First-principles data

With HSE06+D3, we obtain for S [P21/c, no. 14] (P = 1.5 GPa) a calculated lowest direct bandgap of 3.340 eV.

Calculations on C8H6N2O2Te4 [P-1] (+2% biaxial strain in the (010) plane) with HSEsol (remark: doubtful: the k-mesh, or the interpolation on it, may be too coarse) yield a calculated lowest direct bandgap of 0.320 eV.

With LDA, we obtain for Xe [Fm-3m, no. 225] a calculated lowest direct bandgap of 5.806 eV. In experiments on Xe (solid, Fm-3m), the band gap is 9.33 eV.

Calculations on YAlO2S [P4mm, no. 99] (under biaxial strain of -2.4% in the (001) plane) with TASK yield a calculated lowest direct bandgap of 5.085 eV.

Calculations on Ca2PbCl6 [P-31m, no. 162] (under biaxial strain of +1.5% in the (0001) plane) with SOGGA11-X yield a calculated lowest direct bandgap of 6.600 eV.

Calculations on BaNiF6 [R-3m, no. 166] (under biaxial strain of +1.5% in the (0001) plane) with r²SCAN-L yield a calculated lowest direct bandgap of 1.711 eV.

Calculations on LaHfSbO6 [P312, no. 149] (under biaxial strain of -0.5% in the (11-20) plane) with PBEsol0 yield a calculated lowest direct bandgap of 5.868 eV and an optical transition energy (median) of 11.48 eV.

With r²SCAN+D3(BJ), we obtain for As2S2Te [R3m, no. 160] a calculated lowest direct bandgap of 0.995 eV.